First-principles data

Formula & Symmetry & Theory & Remark & Result \\
\hline
ThNb$_{4}$C$_{5}$ & R$\bar{3}$m, no. 166 & r2SCAN & - & volume 12.4 Å³/atom \\
YCo$_{3}$Si$_{2}$ & P6/mmm, no. 191 & r2SCAN & - & net moment 0.00 μB/atom \\
U$_{2}$Ni$_{3}$Si & P6$_{3}$/mmc, no. 194 & PBEsol & - & volume 14.2 Å³/atom \\
zinc disulfate (ZnS$_{2}$O$_{7}$) & C2, no. 5 & DD-r2SCANH with spin-orbit coupling & - & excess of the least direct gap over the band gap by DD-r2SCANH 0.19 eV \\
CsRbCr$_{2}$Cl$_{6}$ & P2$_{1}$, no. 4 & r2SCAN+rVV10 & - & density 3.31 g/cm³; energy above competing phases 30 meV/atom; cohesive energy 3.54 eV/atom \\
SrBeO2 & I-42d & DD-r2SCANH with spin-orbit coupling & - & calculated band gap 7.86 eV \\
HSi$_{3}$O$_{5}$F & Ama2, no. 40 & r2SCAN & - & volume 20.9 Å³/atom \\
LaCrOSe$_{2}$ & C2/m, no. 12 & r2SCAN & - & density 6.32 g/cm³; energy above competing phases 8 meV/atom; cohesive energy 5.22 eV/atom; states at Fermi level 0.07 per eV per atom \\
SmAg2Sn2 & I4/mmm & PBEsol & - & energy to lift an f electron into the empty bands, in the Hubbard-I limit 6.3 eV \\
Cs$_{5}$V$_{3}$F$_{11}$ & C2/m, no. 12 & r2SCAN+U & - & energy of formation -3.01 eV/atom \\
CaAl2Se4 & R-3m & HSEsol & - & calculated band gap 1.65 eV \\
orthorhombic Na2FeCuAs2 & Ibam & r2SCAN & - & largest atomic moment 3.08 μB; magnetisation 0.00 T; size of the spin polarisation at Fermi level 0.0 %; lead of parallel spins over the best other order -218 meV per magnetic atom \\
monoclinic EuSb2TeO8 & C2 & r2SCAN & - & volume 12.9 Å³/atom \\
PaPbSb & P4/nmm & PBEsol, fully quasi-harmonic & - & mean linear thermal expansion at 300 K in the full quasi-harmonic approximation by PBEsol 11.9 10⁻⁶/K \\
Na$_{2}$AgGdBr$_{6}$ & C2, no. 5 & r2SCAN+rVV10 & the magnetic order is undecided & largest atomic moment 6.97 μB; magnetisation 0.28 T; lead of parallel spins over the best other order 0.0 meV per magnetic atom \\
CuMnTe$_{2}$ & Pna2$_{1}$, no. 33 & r2SCAN & - & density 5.58 g/cm³; cohesive energy 3.20 eV/atom; states at Fermi level 0.368 per eV per atom \\